{"compound": "clean (110) surface of tungsten", "system": "reaction ZrCl4 → ZrCl3* + Cl* at a full inhibitor layer of butanethiol (bound by BuSH → C4H9S* + ½ H2; 6.1 per nm²), 1.48 nm² cell, gas at 10 Pa", "method": "transition-state theory on rev-vdW-DF2//r²SCAN+rVV10", "remark": "not checked against measurements; from a constrained structure, not a true saddle; the top may be a constrained point on the way into the layer; with estimated vibrations", "Arrhenius activation energy at 250 °C, relative to the adsorbed state [eV]": 4.07, "log10 k_fwd (k_fwd in s⁻¹, adsorbed reactant) at 250 °C": -27.1, "log10 of the reactive sticking coefficient at 250 °C": -41.1}
{"compound": "β-Si3N4(0001) with 6.0 OH and 6.0 NH per nm², carrying the product of O-H* + RuCpEt(CO)2 → O-Ru(C5H5)(CO)2* + C2H6", "system": "reaction Ru(C5H5)(CO)2* + H2 → RuH(C5H5)(CO)2* + H* (with that H on an atom that held the fragment), 1.50 nm² cell, gas at 10 Pa", "method": "transition-state theory on r²SCAN+rVV10", "remark": "not checked against measurements; the slab has a lower form", "Arrhenius activation energy at 250 °C, relative to the adsorbed state [eV]": 1.45, "log10(ν / s⁻¹) of the reaction out of the adsorbed state at 250 °C": 11.4, "log10 k_fwd (k_fwd in s⁻¹, adsorbed reactant) at 250 °C": -2.5, "log10 of the reactive sticking coefficient at 250 °C": -15.5}
{"compound": "amorphous SiO2 with 4.1 OH per nm²", "system": "reaction O-H* + Ru(EtCp)2 → O-Ru(EtCp)* + EtCpH (Ru(EtCp)2 = bis(ethylcyclopentadienyl)ruthenium) at a full inhibitor layer of (dimethylamino)dimethyl(octyl)silane (bound by SiMe2(nOct)(NMe2) + H* → SiC10H23* + C2H7N; 2.8 per nm²), less one molecule per cell,, 1.45 nm² cell, gas at 10 Pa", "method": "transition-state theory on HSE06-D3(BJ)//r²SCAN+rVV10", "remark": "not checked against measurements; an unconfirmed saddle; one patch of a glass that a learned potential made; the reference layer relaxed to a lower form; the slab has a lower form; with estimated vibrations", "Arrhenius activation energy at 250 °C, relative to the adsorbed state [eV]": 2.37, "log10 k_fwd (k_fwd in s⁻¹, adsorbed reactant) at 250 °C": -11.8, "log10 k_r (reverse reaction, k_r in s⁻¹) at 250 °C": 10.3, "log10 of the reactive sticking coefficient at 250 °C": -22.5}
{"compound": "non-crystalline HfO2 (OH coverage 6.7 nm⁻²) carrying the Ru(chd)(CO)2* fragment of Ru(chd)(CO)3 → Ru(chd)(CO)2* + CO", "system": "reaction Ru(chd)(CO)2* + H2 → Ru(chd)(CO)2(H2) (which leaves the surface), 1.19 nm² cell, gas at 10 Pa", "method": "transition-state theory on r²SCAN+rVV10", "remark": "not checked against measurements; one patch of a glass that a learned potential made", "Arrhenius activation energy at 250 °C, relative to the adsorbed state [eV]": 0.53, "log10(ν / s⁻¹) of the reaction out of the adsorbed state at 250 °C": 12.2, "log10 k_fwd (k_fwd in s⁻¹, adsorbed reactant) at 250 °C": 7.1, "log10 k_r (reverse reaction, k_r in s⁻¹) at 250 °C": 9.5, "Arrhenius-form activation energy for release of the gaseous product from the surface at 250 °C [eV]": 0.81, "log₁₀ of the Arrhenius prefactor for desorption of the gaseous reaction product, in s⁻¹, at 250 °C": 17.7}
{"compound": "clean (0001) surface of ruthenium", "system": "reaction Ru(acac)2(CO)2 → Ru(acac)2(CO)* + CO* (Ru(acac)2(CO)2 = bis(acetylacetonato)dicarbonylruthenium) at a full inhibitor layer of butanethiol (bound by BuSH → C4H9S* + ½ H2; 5.7 per nm²), less one molecule per cell,, 1.57 nm² cell, gas at 10 Pa", "method": "transition-state theory on optB88-vdW//r²SCAN+rVV10", "remark": "not checked against measurements; a higher saddle may lie on the way; from a constrained structure, not a true saddle; the inhibitors move aside, over an unknown barrier; with estimated vibrations", "Arrhenius activation energy at 250 °C, relative to the adsorbed state [eV]": 2.82, "log10 k_fwd (k_fwd in s⁻¹, adsorbed reactant) at 250 °C": -15.8, "log10(r_fwd / s⁻¹) per site at 250 °C, reverse reaction neglected": -21.2}
{"compound": "bare TiN(100) slab", "system": "reaction Mo(cht)(CO)3 → C10H7MoO3* + H* (by C-H scission, on the surface's metal atoms; Mo(cht)(CO)3 = tricarbonyl(cycloheptatriene)molybdenum) at a full inhibitor layer of pyridine (bound by pyridine → C5H4N* + ½ H2; 4.5 per nm²), 1.78 nm² cell, gas at 10 Pa", "method": "transition-state theory on rev-vdW-DF2//r²SCAN+rVV10", "remark": "not checked against measurements; a higher saddle may lie on the way; its electronic state is in doubt; with estimated vibrations", "Arrhenius activation energy at 250 °C, relative to the adsorbed state [eV]": 3.13, "log10 k_fwd (k_fwd in s⁻¹, adsorbed reactant) at 250 °C": -19.4}
{"compound": "bare Cu(111)", "system": "reaction [C6H6N]* + Ta(NtBu)(NMe2)3 → NMe2* + [C6H6N]Ta(NtBu)(NMe2)2 (Ta(NtBu)(NMe2)3 = (tert-butylimido)tris(dimethylamido)tantalum) at a full inhibitor layer of aniline (bound by aniline → C6H6N* + ½ H2; 5.4 per nm²), 1.48 nm² cell, gas at 10 Pa", "method": "transition-state theory on r²SCAN+rVV10", "remark": "not checked against measurements; a surface atom is drawn up, over an unknown barrier; an inhibitor lifts off the surface, over an unknown barrier; from a constrained structure, not a true saddle; the products lie above the transition state; with estimated vibrations", "Arrhenius activation energy at 250 °C, relative to the adsorbed state [eV]": 1.97, "log10(ν / s⁻¹) of the reaction out of the adsorbed state at 250 °C": 11.1, "log10 k_fwd (k_fwd in s⁻¹, adsorbed reactant) at 250 °C": -7.9, "log10 k_r (reverse reaction, k_r in s⁻¹) at 250 °C": 8.2, "log10 of the reactive sticking coefficient at 250 °C": -23.2}
{"compound": "OH-terminated wz-CoO(0001), 5.7 bridge-bonded OH per nm², a model for cobalt's native oxide", "system": "reaction Ru(tmm)(CO)3 → C7H5O3Ru* + H* (by C-H scission, and then H2O leaves to the gas; Ru(tmm)(CO)3 = tricarbonyl(trimethylenemethane)ruthenium) at a full inhibitor layer of aniline (bound by aniline + OH* → C6H6N* + H2O; 3.6 per nm²), less one molecule per cell,, 1.40 nm² cell, gas at 10 Pa", "method": "transition-state theory on r²SCAN+rVV10", "remark": "not checked against measurements; an unconfirmed saddle; with estimated vibrations", "Arrhenius activation energy at 250 °C, relative to the adsorbed state [eV]": 0.99, "log10(ν / s⁻¹) of the reaction out of the adsorbed state at 250 °C": 11.9, "log10 k_fwd (k_fwd in s⁻¹, adsorbed reactant) at 250 °C": 2.3, "log10 of the reactive sticking coefficient at 250 °C": -11.2}
{"compound": "clean (110) surface of tantalum", "system": "reaction Ru(EtCp)2 → Ru(EtCp)* + EtCp* (Ru(EtCp)2 = bis(ethylcyclopentadienyl)ruthenium), 1.23 nm² cell, gas at 10 Pa", "method": "transition-state theory on r²SCAN+rVV10", "remark": "this method missed its lab check on sticking probabilities; a higher saddle may lie on the way; the adsorbed molecule has a nearly broken bond", "Arrhenius activation energy at 250 °C, relative to the adsorbed state [eV]": 0.84, "log10(ν / s⁻¹) of the reaction out of the adsorbed state at 250 °C": 13.9, "log10 k_fwd (k_fwd in s⁻¹, adsorbed reactant) at 250 °C": 5.8}
{"compound": "amorphous MoO3 with 4.1 × 10¹⁴ OH/cm² (model of Mo native oxide)", "system": "reaction C2H3O2* + H2 → AcOH + H* at a full inhibitor layer of acetic acid (bound by AcOH + OH* → C2H3O2* + H2O; 4.1 per nm²), 1.46 nm² cell, gas at 10 Pa", "method": "transition-state theory on ωB97M-V//r²SCAN+rVV10", "remark": "r2SCAN+rVV10 missed its lab check on layers' densities and losses; an upper limit; from a constrained structure, not a true saddle; one patch of a glass that a learned potential made; the reference surface relaxed to a lower form; with estimated vibrations", "Arrhenius activation energy at 250 °C, relative to the adsorbed state [eV]": 1.41, "log10 k_fwd (k_fwd in s⁻¹, adsorbed reactant) at 250 °C": -2.0, "log10 of the reactive sticking coefficient at 250 °C": -14.8}
{"compound": "amorphous RuO2 film on Ru(0001) bearing 3.8 OH/nm² (model of the native oxide on Ru)", "system": "reaction O-H* + Hf(NMe2)4 → O-Hf(NMe2)3* + HNMe2 (Hf(NMe2)4 = tetrakis(dimethylamido)hafnium) at a full inhibitor layer of 3-hexyne (bound by hexyne → C6H10*; 0.6 per nm²), 1.57 nm² cell, gas at 10 Pa", "method": "transition-state theory on rev-vdW-DF2//r²SCAN+rVV10", "remark": "not checked against measurements; an unconfirmed saddle; its electronic state is in doubt; one patch of a glass that a learned potential made; with estimated vibrations", "Arrhenius activation energy at 250 °C, relative to the adsorbed state [eV]": 0.65, "log10 k_fwd (k_fwd in s⁻¹, adsorbed reactant) at 250 °C": 6.8, "log10 k_r (reverse reaction, k_r in s⁻¹) at 250 °C": 4.6, "log10 of the reactive sticking coefficient at 250 °C": 0.0}
{"compound": "(0001)-oriented hexagonal La2O3 with a hydroxyl-terminated surface carrying 10.0 OH sites per nm²", "system": "reaction [C6H6N]* + Ru(EtCp)2 → EtCp* + [C6H6N]Ru(EtCp) (Ru(EtCp)2 = bis(ethylcyclopentadienyl)ruthenium) at a full inhibitor layer of aniline (bound by aniline + OH* → C6H6N* + H2O; 3.3 per nm²), 1.20 nm² cell, gas at 10 Pa", "method": "transition-state theory on r²SCAN+rVV10", "remark": "not checked against measurements; from a constrained structure, not a true saddle; the slab has a lower form; the surface has many forms, and lower ones may exist; with estimated vibrations", "Arrhenius activation energy at 250 °C, relative to the adsorbed state [eV]": 5.57, "log10(ν / s⁻¹) of the reaction out of the adsorbed state at 250 °C": 12.8, "log10 k_fwd (k_fwd in s⁻¹, adsorbed reactant) at 250 °C": -40.9, "log10 of the reactive sticking coefficient at 250 °C": -52.7}
{"compound": "hydroxylated monoclinic ZrO2(-111) (4.5 bridging OH per nm²) bearing the product of O-H* + MoOCl4 → O-MoOCl3* + HCl", "system": "reaction MoOCl3* + H2 → MoHOCl2* + HCl, 1.33 nm² cell, gas at 10 Pa", "method": "transition-state theory on r²SCAN+rVV10", "remark": "not checked against measurements", "Arrhenius activation energy at 250 °C, relative to the adsorbed state [eV]": 1.27, "log10(ν / s⁻¹) of the reaction out of the adsorbed state at 250 °C": 11.5, "log10 k_fwd (k_fwd in s⁻¹, adsorbed reactant) at 250 °C": -0.7, "log10 k_r (reverse reaction, k_r in s⁻¹) at 250 °C": 10.9, "log10 of the reactive sticking coefficient at 250 °C": -13.8}
{"compound": "amorphous Al2O3 with 7.2 OH per nm²", "system": "reaction O-H* + ZnEt2 → O-ZnEt* + C2H6 (ZnEt2 = diethylzinc) at a full inhibitor layer of aniline (bound by aniline + OH* → C6H6N* + H2O; 4.5 per nm²), 1.11 nm² cell, gas at 10 Pa", "method": "transition-state theory on r²SCAN+rVV10", "remark": "not checked against measurements; one patch of a glass that a learned potential made; the slab has a lower form; with estimated vibrations", "Arrhenius activation energy at 250 °C, relative to the adsorbed state [eV]": 1.75, "log10(ν / s⁻¹) of the reaction out of the adsorbed state at 250 °C": 11.7, "log10 k_fwd (k_fwd in s⁻¹, adsorbed reactant) at 250 °C": -5.2, "log10 k_r (reverse reaction, k_r in s⁻¹) at 250 °C": -11.5, "log10 of the reactive sticking coefficient at 250 °C": -18.4}
{"compound": "bare Mo(110)", "system": "reaction Mo(CO)6 → Mo(CO)5* + CO* at a full inhibitor layer of 3-hexyne (bound by hexyne → C6H9* + ½ H2; 3.3 per nm²), 1.54 nm² cell, gas at 10 Pa", "method": "transition-state theory on r²SCAN+rVV10", "remark": "not checked against measurements; an unconfirmed saddle; with estimated vibrations", "Arrhenius activation energy at 250 °C, relative to the adsorbed state [eV]": 1.56, "log10(ν / s⁻¹) of the reaction out of the adsorbed state at 250 °C": 9.0, "log10 k_fwd (k_fwd in s⁻¹, adsorbed reactant) at 250 °C": -6.1, "log10 k_r (reverse reaction, k_r in s⁻¹) at 250 °C": -8.1, "log10 of the reactive sticking coefficient at 250 °C": -19.0}
{"compound": "clean C54-TiSi2(001)", "system": "reaction Hf(NMe2)4 → C8H23HfN4* + H* (by C-H scission; Hf(NMe2)4 = tetrakis(dimethylamido)hafnium) at a full inhibitor layer of trimethoxy(propyl)silane (bound by Si(nPr)(OMe)3 → SiC5H13O2* + CH3O*; 1.3 per nm²), 1.57 nm² cell, gas at 10 Pa", "method": "transition-state theory on rev-vdW-DF2//r²SCAN+rVV10", "remark": "not checked against measurements; an unconfirmed saddle; the slab has a lower form; with estimated vibrations", "Arrhenius activation energy at 250 °C, relative to the adsorbed state [eV]": 0.78, "log10 k_fwd (k_fwd in s⁻¹, adsorbed reactant) at 250 °C": 0.5, "log10 k_r (reverse reaction, k_r in s⁻¹) at 250 °C": 12.5, "log10 of the reactive sticking coefficient at 250 °C": -13.3}
{"compound": "2×1 reconstruction of the Si0.5Ge0.5 (100) surface terminated with one hydrogen per dimerized atom", "system": "reaction PH2(tBu) → PH(tBu)* + H* (PH2(tBu) = (tert-butyl)phosphine), 1.22 nm² cell, gas at 10 Pa", "method": "transition-state theory on rev-vdW-DF2//r²SCAN+rVV10", "remark": "this method missed its lab check on sticking probabilities; one random arrangement of the alloy", "Arrhenius activation energy at 250 °C, relative to the adsorbed state [eV]": 0.79, "log10 k_fwd (k_fwd in s⁻¹, adsorbed reactant) at 250 °C": 4.4, "log10 k_r (reverse reaction, k_r in s⁻¹) at 250 °C": 4.9, "log10(r_fwd / s⁻¹) per site at 250 °C, reverse reaction neglected": -5.1}
{"compound": "bare NiAl(110) slab", "system": "reaction [C4H9S]* + MoCl5 → Cl* + [C4H9S]MoCl4 at a full inhibitor layer of butanethiol (bound by BuSH → C4H9S* + ½ H2; 6.5 per nm²), 0.92 nm² cell, gas at 10 Pa", "method": "transition-state theory on rev-vdW-DF2//r²SCAN+rVV10", "remark": "not checked against measurements; an inhibitor lifts off the surface, over an unknown barrier; from a constrained structure, not a true saddle; includes a rearrangement of the surface; the adsorbed precursor is ionized, so this holds only at about one per cell; the top is only an upper limit; the top may be a constrained point on the way into the layer; with estimated vibrations", "Arrhenius activation energy at 400 °C, relative to the adsorbed state [eV]": 2.36, "log10 k_fwd (k_fwd in s⁻¹, adsorbed reactant) at 400 °C": -5.0}
{"compound": "2×1 reconstruction of Si(100) with one OH and one H coadsorbed on each dimer and OH at the same end of every dimer in a row", "system": "reaction O-[C3H9Si]* + HfCl4 → O-HfCl3* + [C3H9Si]Cl at a full inhibitor layer of (dimethylamino)trimethylsilane (bound by SiMe3(NMe2) + H* → SiC3H9* + C2H7N; 3.4 per nm²), 1.18 nm² cell, gas at 10 Pa", "method": "transition-state theory on ωB97M-V//r²SCAN+rVV10", "remark": "not checked against measurements; from a constrained structure, not a true saddle; with estimated vibrations", "Arrhenius activation energy at 250 °C, relative to the adsorbed state [eV]": 3.01, "log10 k_fwd (k_fwd in s⁻¹, adsorbed reactant) at 250 °C": -17.5, "log10 of the reactive sticking coefficient at 250 °C": -31.7}